- amorphous 3:2:1 indium-gallium-zinc oxide, O atom (bonded to 2 In and 1 Ga at 1.81 to 2.23 Å), defect-free, melt-quenched sample 3: r2SCAN (remark: such values missed their lab check; a learned potential made the glass) C_Q (e²qQ/h) of ¹⁷O 4.05 MHz, η (EFG) 0.79
- gaseous RhOI, name: iodooxorhodium: G0W0@ωB97X-D3(BJ)//ωB97X-D3(BJ) (remark: not checked against measurements) binding energy of occupied level 13, counted from the highest, with levels of like energy grouped 15.2 eV, binding energy of occupied level 14, counted from the highest, with levels of like energy grouped 15.6 eV, binding energy of occupied level 15, counted from the highest, with levels of like energy grouped 20.9 eV, binding energy of occupied level 16, counted from the highest, with levels of like energy grouped 28.4 eV, binding energy of occupied level 17, counted from the highest, with levels of like energy grouped 30.1 eV
- threefold-coordinated Ge defect (bonded to three Ge) to which H is added, near the interface of GeO2 on (110)-oriented Ge, 0.9 Å on the germanium side of interface no. 1: r2SCAN (remark: one site in one model; this method missed its lab check) Ge–H interatomic distance, q = 0 1.529 Å, Ge-H stretch harmonic vibrational frequency in the 0 charge state 2103 cm-1, anharmonic ν(Ge-H), q = 0 2035 cm-1, harmonic ω(Ge-D) at charge state 0 1498 cm-1, Ge-D local vibrational mode (LVM) frequency with anharmonic correction, charge state 0 1463 cm-1
- cubic C (Fd-3m), C-site O impurity at the Frank partial bounding an extrinsic stacking fault, Burgers vector 1/3⟨111⟩, line along ⟨110⟩, fault plane (111), core structure: 5/7 ring, with every atom fourfold, one defect per 10.1 Å of line: HSE06 on r²SCAN geometries (remark: the same calculation in r2SCAN missed its lab check in Si) binding energy to the dislocation in charge state 0 (positive = attractive) 4.68 eV, binding energy to the dislocation in charge state +1 (positive = attractive) 4.15 eV, binding energy to the dislocation in charge state -1 (positive = attractive) 5.59 eV
- the gas-phase reaction Hf(N(CH3)2)4 + SiH3NHSiH3 → Hf(N(SiH3)2)(N(CH3)2)3 + HN(CH3)2, second reactant: a molecular model of an imide bridge; surface modeled: silicon nitride: ωB97X-D3(BJ) reaction entropy change ΔS at 298 K and a pressure of 1 bar -12.3 J/(mol K)
- one Br atom on free-standing monolayer 1H-MoS2 with two S vacancies, one in each face and as close as they can be, where it lands: RPBE-D3(0) on r²SCAN+rVV10 geometries total m_spin 1 μB
- gaseous MgCl(NiPr2)⁻, doublet, anion of: chloro(diisopropylamido)magnesium: ωB97X-D3(BJ) net Hirshfeld charge on the Mg atom 0.09 e, net Hirshfeld charge on the Cl atom -0.48 e, Hirshfeld charge on the diisopropylamide ligand -0.61 e, Hirshfeld spin on Mg 0.83, Hirshfeld spin on Cl 0.05, Hirshfeld spin density on the diisopropylamido (NiPr2) ligand 0.12
- SiH3CH3 adsorbed on Si-terminated CoSi2(111) precovered with 3.4 acac per nm², 1.49 nm² cell, acac: acetylacetonate: rev-vdW-DF2 (remark: this method missed its lab check on clean surfaces; the surface itself rearranges; the layer has a lower arrangement that the search missed) adsorption energy E_ads (negative = bound) -0.09 eV
- 4H-SiC(000-1), with one H on each top C atom, after adsorbing 4.1 H per nm², removal of one surface atom as CH4(g), 0.98 nm² cell: HSE06//r²SCAN+rVV10 (remark: not checked against measurements; a rebuilt layer, which a real surface needn't reach; an upper bound; on the hexagonally stacked one of this polytype's two terraces) E_rem, lowest value among the sites found, any ligands sourced from the surface 2.01 eV
- Si–Ge bond cleavage in Si(OH)3-Ge(GeH3)3 (a cluster model of SiGe) by F⁻ in aqueous solution, microsolvated by 3 extra waters, 1 mol/L etchant, associative route: ωB97M-V/C-PCM//B3LYP-D4 (remark: this method missed its lab check; ωB97M-V's barriers for Ge and SiGe are far above those from measured etch rates) effective activation Gibbs energy at 25 °C (maximum rise above the lowest preceding minimum, reactants included) 40.3 kJ/mol, common logarithm of the transition-state theory (TST) rate per bond per second in 1 molar etchant at 25 °C 5.7
- F-terminated m-HfO2(-111) (18.3 F nm⁻²), W atom (bonded to 6 F) of intact adsorbed WF6, surface concentration Γ = 0.76 nm⁻²: r²SCAN ΔSCF on r²SCAN+rVV10 geometries (remark: not checked against measurements; the surface is metastable, as it has a lower form; a bond of the surface opens; less sure, as electrons probably drifted into a level that the hole pulls down; less sure for a transition metal in a compound) W 4f7/2 XPS peak shift in binding energy, referenced to W with 6 bonded F neighbours in WF6 vapour -0.11 eV, final-state contribution to the W 4f7/2 core-level shift relative to W bonded to 6 F in gas-phase WF6 -1.16 eV
- tetragonal TiAl (P4/mmm), CuAu-type (L1₀), [101] tension under uniaxial stress: r2SCAN (remark: run without spin, though a magnetic state lies lower at the highest stress) bond distance r_Ti–Al (bond with the largest elongation, ε_tensile = 0%) 2.842 Å, bond distance r_Ti–Al (bond with the largest elongation, ε_tensile = 1%) 2.870 Å, bond distance r_Ti–Al (bond with the largest elongation, ε_tensile = 2.5%) 2.913 Å, bond distance r_Ti–Al (bond with the largest elongation, ε_tensile = 5%) 2.984 Å, bond distance r_Ti–Al (bond with the largest elongation, ε_tensile = 7.5%) 3.055 Å, bond distance r_Ti–Al (bond with the largest elongation, ε_tensile = 10%) 3.126 Å
- MgO, defect pair of a substitutional B impurity at the Mg site and a substitutional Ti impurity at the Mg site (B_Mg–Ti_Mg), charge +3, atom: B with 3 O at 1.40 to 1.41 Å and 3 Mg at 2.44 Å, part of the defect: r2SCAN ground-state Bader charge of B 2.34 e
- a-SiO2 with 4.1 surface OH sites per nm², band of the symmetric C-H stretch of CH3 bonded to C (mixed with the antisymmetric C-H stretch of CH3 bonded to N; one mode per cell) at the reacting site after the step O-H* + (O)2Hf(NEtMe)2* → (O)3Hf(NEtMe)* + HNEtMe (earlier: Hf(NEtMe)4 binds at O-H and loses NEtMe as HNEtMe, then the grafted group loses NEtMe as HNEtMe to another O-H), 1.5 nm² per periodic cell: PBEsol (remark: not checked against measurements; one small patch, and a learned potential made the glass; the product may have lower forms; rough, from few k-points) in-plane infrared intensity Ix + Iy per cell 9.7 km/mol
- O interstitial segregant at the (114)[1-10] symmetrical tilt grain boundary in C11b-type WSi2, Γ = 1/0.82 atoms/nm²: r2SCAN (remark: not checked against measurements) Rice-Wang change in work of separation per solute atom, solute left in its as-cleaved position (negative if embrittling) -2.09 eV, change in work of separation per area, solute retained at the site exposed by cleavage -0.41 J/m2, interstitial-solute surface segregation energy, bulk WSi2 reference, as-cleaved solute position (negative for favorable segregation) -4.96 eV
- α-SnO (P4/nmm), interstitial H next to interstitial H, charge 0, C4v symmetry, atom: one of the defect's two H, with 1 H as neighbours: r2SCAN Einstein frequency along the stiffest axis (all other atoms fixed) 2863 cm-1, Einstein wavenumber along the intermediate principal axis (all other atoms fixed) 531 cm-1, Einstein wavenumber along the softest principal axis (all other atoms fixed) 519 cm-1